{"formula": "a-SiO2 functionalized with OH at 4.1 groups/nm²", "case": "surface O atom (bonded to Si, and to Zr of the adsorbate; 0.5 Å below the adsorbate-free surface's top heavy atom; one of 3 alike) beside the adsorbed product of the step O-H* + (O)2ZrCl2* → (O)3ZrCl* + HCl (earlier: ZrCl4 binds at O-H and loses Cl as HCl, then the grafted group loses Cl as HCl to another O-H), adsorbed at an areal density of 0.69/nm²", "xc": "PBEsol ΔSCF on r²SCAN+rVV10 geometries", "remark": "its lab check passed, but had no case like this; one small patch, and a learned potential made the glass; the surface is metastable, as it has a lower form; the product may have lower forms", "EB(O 1s) (adsorbate-free surface E_vac = 0, calibrated to one experimental line) [eV]": 537.32, "O 1s CLS relative to the substrate component [eV]": -0.84}
{"formula": "a-HfO2 functionalized with OH at 6.7 groups/nm²", "case": "surface O atom (bonded to H and Hf, and to Sn of the adsorbate; donating an H bond to O; level with the adsorbate-free surface's top heavy atom) beside intact adsorbed Sn(NMe2)4, adsorbed at an areal density of 0.84/nm²", "xc": "r²SCAN ΔSCF on r²SCAN+rVV10 geometries", "remark": "its lab check passed, but had no case like this; one small patch, and a learned potential made the glass; at best metastable, as a reacted form is lower; a bond of the surface opens", "EB(O 1s) (adsorbate-free surface E_vac = 0, calibrated to one experimental line) [eV]": 535.59, "O 1s CLS relative to the substrate component [eV]": 1.24, "O 1s XPS shift due to initial-state effects, measured from the substrate's own peak [eV]": 0.54, "relaxation contribution to the O 1s chemical shift with respect to the substrate peak [eV]": 0.70}
{"formula": "hydroxylated monoclinic ZrO2(-111), with 4.5 bridging OH per nm²", "case": "O atom (in C2F3O2; bonded to C, and to Zr of the surface; one of 2 alike) of the adsorbed product of the step OH* + CF3COOH → O2CCF3* + H2O, coverage 0.75 per nm²", "xc": "HSE06 ΔSCF on r²SCAN+rVV10 geometries", "remark": "its lab check passed, but had no case like this; the product may have lower forms", "EB(O 1s) (adsorbate-free surface E_vac = 0, calibrated to one experimental line) [eV]": 537.12, "O 1s CLS relative to the substrate component [eV]": 2.49}
{"formula": "Ti3AlC(001)/m-HfO2(001)/Ti3AlC(001) stack", "case": "added O atom (bonded to 6 Ti at 2.02 to 2.11 Å; 2.1 Å into the electrode from the electrode's outer plane) at O on C's site (2.1 Å into the electrode from the electrode's outer plane) in a stack", "xc": "PBEsol ΔSCF on r²SCAN geometries", "remark": "atoms' shifts narrowly missed their lab check; one small model of the interface; the stack's own moments are left out", "oxygen 1s photoelectron binding energy Eb below the Fermi level, calibrated to one experimental reference line [eV]": 532.61}
{"formula": "hydroxylated wurtzite ZnO(0001) (5.6 bridging OH/nm²)", "case": "surface O atom (bonded to H and 2 Zn; accepting an H bond from O; 0.3 Å above the adsorbate-free surface's top heavy atom) beside reacted HBr (split into Br (on Zn) and H (on O)), adsorbed at an areal density of 0.92/nm²", "xc": "HSE06 ΔSCF on r²SCAN+rVV10 geometries", "remark": "its lab check passed, but had no case like this; the slab has an unscreened polarization field; the slab's own field lowers the top's lines by roughly 0.2 eV against the substrate's; other products may be lower", "EB(O 1s) (adsorbate-free surface E_vac = 0, calibrated to one experimental line) [eV]": 534.67, "O 1s CLS relative to the substrate component [eV]": 1.56}
{"formula": "a-Al2O3 functionalized with OH at 7.2 groups/nm²", "case": "surface O atom (bonded to H, and to C of the adsorbate; 1.6 Å above the adsorbate-free surface's top heavy atom) beside reacted CO2 (turned into CHO3 (with OH from the slab, on Al)), adsorbed at an areal density of 0.90/nm²", "xc": "r²SCAN ΔSCF on r²SCAN+rVV10 geometries", "remark": "one small patch, and a learned potential made the glass; the surface is metastable, as it has a lower form; other products may be lower", "EB(O 1s) (adsorbate-free surface E_vac = 0, calibrated to one experimental line) [eV]": 539.48, "O 1s CLS relative to the substrate component [eV]": 3.45, "O 1s XPS shift due to initial-state effects, measured from the substrate's own peak [eV]": 2.08, "relaxation contribution to the O 1s chemical shift with respect to the substrate peak [eV]": 1.37}
{"formula": "TiN(001)/a-HfO2/TiN(001) (+5.2 O/nm²)", "case": "O atom (bonded to 3 Hf at 2.05 to 2.09 Å; 4.1 Å into the amorphous HfO2 from the electrode's outer plane) in a stack", "xc": "r²SCAN ΔSCF", "remark": "atoms' shifts narrowly missed their lab check; one small model of the interface; the stack has a lower, rebuilt form; the oxide's binding energies are probably too high", "oxygen 1s photoelectron binding energy Eb below the Fermi level, calibrated to one experimental reference line [eV]": 529.92}
{"formula": "a-InGaZnO4 functionalized with OH at 6.9 groups/nm²", "case": "O atom (bonded to O, and to Ga of the surface) of intact adsorbed O3, adsorbed at an areal density of 0.86/nm²", "xc": "PBEsol ΔSCF on r²SCAN+rVV10 geometries", "remark": "its lab check passed, but had no case like this; one small patch, and a learned potential made the glass; the surface is metastable, as it has a lower form; a bond of the surface opens", "EB(O 1s) (adsorbate-free surface E_vac = 0, calibrated to one experimental line) [eV]": 536.57, "O 1s CLS relative to the substrate component [eV]": 1.92}
{"formula": "Mo(110), with half a layer of O in threefold hollows (2×1)", "case": "O atom (in C5MoO5; bonded to C; 3.6 Å above the adsorbate-free surface's top heavy atom; one of 2 alike) of reacted Mo(CO)6 (split into C5MoO5 (on Mo and O) and CO (on Mo)), coverage 0.89 per nm²", "xc": "RPBE ΔSCF on r²SCAN+rVV10 geometries", "remark": "its lab check passed, but had no case like this; other products may be lower", "binding energy of the O 1s photoemission line (zero at the Fermi level, calibrated using one measured line) [eV]": 532.64}
{"formula": "hydroxylated rutile SnO2(110), with 4.7 terminal OH and 4.7 bridging OH per nm²", "case": "surface O atom (bonded to 3 Sn; 3.3 Å below the surface's top heavy atom; one of 6 alike)", "xc": "PBEsol ΔSCF on r²SCAN+rVV10 geometries", "remark": "its lab check passed, but had no case like this", "O 1s BE (vs. E_vac, one-point calibration to experiment) [eV]": 536.17, "O 1s CLS relative to the substrate component [eV]": 0.23}
{"formula": "amorphous Al2O3 between W(110) electrodes with 6.2 more O per nm²", "case": "added O atom (bonded to 6 W at 1.95 to 2.63 Å; 3.3 Å into the electrode from the electrode's outer plane) at interstitial O (3.3 Å into the electrode from the electrode's outer plane) in a stack", "xc": "PBEsol ΔSCF on r²SCAN geometries", "remark": "atoms' shifts narrowly missed their lab check; one small model of the interface; the stack has a lower, rebuilt form", "oxygen 1s photoelectron binding energy Eb below the Fermi level, calibrated to one experimental reference line [eV]": 532.40}